With PBEsol, we obtain for tetragonal ordered In0.75Al0.25P in I-42m a bulk modulus B0 of 71 GPa.
Calculations on triclinic In2BiKI5Cl in P1 with PET-MAD-S 1.6 (machine-learned potential) yield a bulk modulus B0 of 10 GPa.
Calculations on CaSn2Te3 in P-3m1 with PET-MAD-S 1.6 (machine-learned potential) yield a bulk modulus B0 of 39 GPa.
With SevenNet-0 (machine-learned potential), we obtain for tetragonal ordered Na0.25Li0.5K0.25I in I-42m a bulk modulus B0 of 11 GPa.
Calculations on tetragonal Mo2Ta5 in I4/mmm with EAM (force field) yield a bulk modulus B0 of 205 GPa.
Calculations on cubic InCuAgMg in F-43m with PBEsol yield a bulk modulus B0 of 88 GPa.
With LDA, we obtain for trigonal CaH2CdO2Cl2 in P3m1 a bulk modulus B0 of 57 GPa.
Calculations on BaNiSn2 in R-3m with MACE-MPA-0 (machine-learned potential) yield a bulk modulus B0 of 46 GPa.